Q: What does GFN1-xTB (tight binding) give for Co4GeSi3 (R3, rhombohedral) (uniaxially strained by -1% along [11-20])?
A: The mean atomic volume is 11.6 Å3/atom.